DFT results

Compound & Space group & System & Theory & Remark & Isotropic ⁶⁹Ga hyperfine coupling a [MHz] & Axial ⁶⁹Ga hyperfine coupling b (A∥ = a + 2b) [MHz] \\
\hline
wurtzite GaN & P63mc, hexagonal & Cd(Ga)-Zn(Ga) complex, charge 0, spin 1, about C1 symmetry, nucleus: Ga with 4 N at 1.93 to 1.95 Å, 1.93 Å from the atom with the most spin, mean of 2 alike & DD-PBE0 on HSE06 geometries & the isotropic part lacks core polarization & -42.4 & -0.82 \\